DFT results

the reaction H2O* → OH* + H* on Ru(10-15) precovered with 1.2 dmbd per nm², 1.69 nm² cell, dmbd: 2,3-dimethylbutadiene | RPBE//rev-vdW-DF2 (remark: any barrier to entering the layer is left out) | ETS − E(gas-phase reactant) 0.29 eV
the reaction IrCp(CO)2* → IrCp(CO)* + CO* on Ir(211) precovered with 7.7 CO per nm², 1.82 nm² cell | RPBE//rev-vdW-DF2 | ETS − E(gas-phase reactant) 0.80 eV | change in apparent activation energy relative to the clean surface, both measured from the gas phase 3.41 eV
the reaction Rh(MeCp)(chd)* → Rh(cyclo[C(CH2)CHCHCHCH])(chd)* + H* on Rh(100), chd: 1,3-cyclohexadiene | optB88-vdW//rev-vdW-DF2 (remark: the same calculation in rev-vdW-DF2 missed its lab check) | ETS − E(gas-phase reactant) -1.31 eV
conversion of surface-bound (CH3)3CNH2 to surface-bound (CH3)3CNH and one H adatom on Mo(110) with acac preadsorbed at an areal density of 2.3 nm⁻², 1.75 nm² cell, acac: acetylacetonate | r²SCAN+rVV10//rev-vdW-DF2 (remark: the same calculation in rev-vdW-DF2 missed its lab check on clean surfaces' barriers; the layer has a lower arrangement that the search missed; the barrier may be too high, as the path starts above the reactants' lowest state; any barrier to entering the layer is left out) | ETS − E(gas-phase reactant) 0.00 eV
SiH4(a) → SiH3(a) + H(a) on Si-terminated TaSi2(10-12) predosed to a coverage of 6.5 I atoms/nm², 1.53 nm² cell | RPBE//rev-vdW-DF2 (remark: the barrier may be far too high, as the path may not begin at the reactant's lowest pose; the surface itself rearranges; the layer rearranges into a higher form than its reference, and a lower one may exist; the search may have missed a lower arrangement of the layer; getting through the layer probably has a higher barrier) | ETS − E(gas-phase reactant) 1.86 eV
SiH2Cl2* → SiH2Cl* + Cl* on Co/Si-terminated CoSi(100) with 0.6 iPr-dad per nm², 1.56 nm² cell, iPr-dad: 1,4-diisopropyl-1,4-diazabutadiene | r²SCAN+rVV10//rev-vdW-DF2 (remark: the same calculation in rev-vdW-DF2 missed its lab check on clean surfaces' barriers; the barrier may be far too high, as the path may not begin at the reactant's lowest pose; the slab's lower magnetic state isn't used) | ETS − E(gas-phase reactant) -1.65 eV
cleavage of Si2Cl6* into SiCl2SiCl3* + Cl* on a δ-Ni2Si(100) slab (cell axes b < a < c) terminated by Ni and pre-covered by 13.4 Si per nm², 1.05 nm² cell | RPBE//rev-vdW-DF2 (remark: the saddle is mainly another motion than the bond's breaking) | ETS − E(gas-phase reactant) 1.28 eV
reaction Ti(N(CH3)2)2Cl2* → Ti(N(CH3)2)2Cl* + Cl* on Si-terminated C54-TiSi2(111) precovered with 8.8 Cl per nm², 1.36 nm² cell | optB88-vdW//rev-vdW-DF2 (remark: the same calculation in rev-vdW-DF2 missed its lab check on clean surfaces' barriers; the barrier may be too high, as the path starts above the reactants' lowest state; the saddle has no imaginary mode on a rigid slab; the surface itself rearranges; counts from the reactant's rearranged layer; the top may be too high, as its layer is in a higher form than the reactant's; the search may have missed a lower arrangement of the layer; may include a further rebuilding of the surface) | ETS − E(gas-phase reactant) 1.07 eV